Simulation summary

regular O atom near the interface of amorphous SiO2 on rutile SnO2(101), 0.3 Å into the rutile SnO2 from interface 1, total charge +1, reaction: O-H → H on another O, sought towards the channel's middle
functional: HISS
remark: one path at one site in one model; the reactants have a lower arrangement; not checked against measurements
forward activation energy: 0.44 eV
reaction energy, ΔE: -0.83 eV

unpassivated (010) face of β-Ga2O3, ordered monolayer of the thiol C12H26S (R-SH → RS* + H*, R = dodecyl, H* on a surface anion), 2.91 molecules per nm², 2 per cell
functional: rev-vdW-DF2
remark: this kind of calculation missed its lab check; such tilts were far too large
mean θ_tilt (tail axis to surface normal): 58.5 °

the reaction SiH2I2* → SiHI2* + H* on Si-terminated Mo3Si(110) precovered with 5.9 I per nm², 1.35 nm² cell
functional: optB88-vdW//rev-vdW-DF2
remark: not checked against measurements; the layer rearranges into a higher form than its reference, and a lower one may exist
reaction energy with each species adsorbed separately: 0.89 eV

amorphous In-Ga mixed oxide with a molar In-to-Ga ratio of 1:2, metal with a share of the trapped electrons at an O vacancy holding one H (charge -1; with two electrons trapped on metals)
functional: HSE06 ΔSCF on r2SCAN geometries
remark: not checked against measurements; a learned potential made the glass; some sites aren't minima in HSE06; some sites include a lasting rearrangement of the glass; most sites are probably less stable than at charge +1
1σ spread of the Ga 2p core-level binding-energy shift over 17 sites where that atom is Ga: 0.24 eV

polar o-HfO2 with 12.5% of the cations replaced by Ce, clamped to the polar phase's (111) plane at -2% biaxial strain, in its own lowest orientation, one quasi-random Hf28Ce4O64 cell
functional: r2SCAN+rVV10
remark: not checked against measurements
relative energy (polar Pca2_1 film = 0): -0.3 meV per formula unit

the reaction CCHCHCHO* → CHCHCHC* + O* on Pt(111)
functional: harmonic transition-state theory on RPBE//rev-vdW-DF2
log10 k_fwd (s⁻¹) at 200 °C: -4.1
log10 k_fwd (s⁻¹) at 300 °C: -1.1
log10 k_fwd (s⁻¹) at 400 °C: 1.0
log10 of the reverse rate constant in s⁻¹ at 300 °C, per site at unit coverages: 3.4

SiO2(101) (α-cristobalite, 4.9 OCH3 nm⁻²), C atom (in CH3AlCl; bonded to 3 H and Al) of reacted AlMe2Cl (split into CH3AlCl (on O) and C2H6 (with CH3 from the slab, with no bond to the surface)), coverage 0.61 per nm²
functional: HSE06 ΔSCF on r2SCAN+rVV10 geometries
remark: its lab check passed, but had no case like this; other products may be lower
binding energy E_b of the carbon 1s level with respect to the vacuum level of the surface without adsorbates (calibrated to one measured line): 288.02 eV

wurtzite aluminum nitride, (H_i + Hf_Al) complex, in its lowest form at each charge
functional: DFT-r2SCAN
remark: not checked against measurements
Ω_rel at q = 0: 10.9 Å³
biaxial strain coefficient of the formation energy, (001) plane, tensile strain positive, charge state q = 0: -220 meV/%
strain derivative of the defect formation energy for uniaxial stress along [100] (tensile strain positive), charge state 0, minimum over defect orientations: -89 meV/%
strain derivative of the defect formation energy for uniaxial stress along [100] (tensile strain positive), charge state 0, maximum over defect orientations: -57 meV/%

reaction AlH3(N(CH3)3)* → AlH2(N(CH3)3)* + H* on Al/Rh-terminated RhAl(110) precovered with 15.8 Rh per nm², 1.01 nm² cell
functional: r2SCAN+rVV10//rev-vdW-DF2
remark: the same calculation in rev-vdW-DF2 missed its lab check on clean surfaces' barriers; the clean surface's value is doubtful
transition-state energy relative to that on the clean surface, both referenced to the gas phase: -0.67 eV

hydroxylated hexagonal La2O3(0001) surface with 10.0 OH/nm², reaction O-H* + O-Ta(NtBu)(NEt2)2* → (O)2Ta(NtBu)(NEt2)* + HNEt2 (later ligand exchange; following O-H* + Ta(NtBu)(NEt2)3 → O-Ta(NtBu)(NEt2)2* + HNEt2; the grafted Ta is bonded to one O and one OH of the surface), 1.20 nm² cell
functional: transition-state theory on r2SCAN+rVV10
remark: this method missed its lab check on barriers; may be largely strain; other bonds change too; the products lie above the transition state
base-10 logarithm of the barrier-crossing rate constant in s⁻¹ at 100 °C: 8.2
base-10 logarithm of the barrier-crossing rate constant in s⁻¹ at 200 °C: 9.1
base-10 logarithm of the barrier-crossing rate constant in s⁻¹ at 300 °C: 9.7
base-10 logarithm of the barrier-crossing rate constant in s⁻¹ at 400 °C: 10.1

(100) surface of LiF, ligand transfer F* + SnCl2 → Cl* + SnFCl, which hands Cl to a top Li atom (originally bonded to 5 F), 1.18 nm² cell
functional: HSE06-D3(BJ)//r2SCAN+rVV10
remark: r2SCAN+rVV10 missed its lab check on barriers; no saddle was found; the product has a lower form
activation barrier relative to the adsorbed state: 3.33 eV

amorphous In-Ga-Zn oxide (In:Ga:Zn = 5:1:3), O atom (of those within 4 Å) whose 1s level changes most at an O vacancy (charge 0)
functional: HSE06 ΔSCF on r2SCAN geometries
remark: not checked against measurements; a learned potential made the glass; some sites may ionize in a larger cell; some sites aren't minima in HSE06
mean shift in O 1s core-electron binding energy (ΔCEBE) across 21 sites, measured from the oxygen average in the defect-free film: -0.17 eV
XPS binding-energy shift of O 1s from the oxygen average in the defect-free film (lowest value among 21 sites): -1.10 eV
ΔBE(O 1s) relative to the O mean in the defect-free film (max of 21 sites): 0.59 eV
O 1s ΔBE spread (1σ over 21 sites): 0.38 eV
ΔBE(O 1s) vs. the defect-free film's O mean, avg. of the 6 sites bonded to 2 In + 1 Ga: -0.13 eV
ΔBE(O 1s) vs. the defect-free film's O mean, avg. of the 5 sites bonded to 3 In + 1 Zn: -0.35 eV

a bilayer of GaSe-type GaInS2 (S-In-Ga-S from the bottom) on GaSe in AbbA CbbC stacking, sites lettered from the bottom, anions in capitals, strained to a common lattice
functional: rev-vdW-DF2
remark: not checked against measurements
calculated band gap: 1.04 eV

exchange reaction MoO2F2(g) + SiCl4(g) → MoO2ClF(g) + SiCl3F(g)
functional: ωB97X-D3(BJ)
newly formed Mo–Cl bond distance in product 1: 2.24 Å
Mayer bond order (MBO) of the newly formed Mo–Cl bond in the first product: 0.99
Hirshfeld charge q(Mo) in the first product: 0.99 e
newly formed Si–F bond distance in product 2: 1.58 Å
Mayer bond order (MBO) of the newly formed Si–F bond in the second product: 1.18
q_Hirshfeld(Si) in product 2: 0.42 e

the gas-phase ligand exchange SiH2I2 + In(CH3)3 → SiHI2CH3 + InH(CH3)2
functional: ωB97X-D3(BJ)
newly formed Si–C bond distance in product 1: 1.85 Å
Mayer bond order (MBO) of the newly formed Si–C bond in the first product: 1.16
Hirshfeld charge q(Si) in the first product: 0.27 e
newly formed In–H bond distance in product 2: 1.74 Å
Mayer bond order (MBO) of the newly formed In–H bond in the second product: 0.93
q_Hirshfeld(In) in product 2: 0.55 e

amorphous multicomponent oxide with In, Ga and Zn cations in a mole ratio of 1:1:4, O atom (bonded to 1 In and 3 Zn at 1.95 to 2.21 Å), defect-free, quenched sample 6
functional: r2SCAN with semicore states
remark: such values missed their lab check; a learned potential made the glass
NQCC C_Q for ¹⁷O: -1.88 MHz